First-principles data

HfSiC2 [P3m1], N substitutional on C (next to 4 Si), 6.25% N | PBE (remark: doubtful) | M_tot per cell: 1 Bohr magnetons | maximum local spin moment: 0.205 Bohr magnetons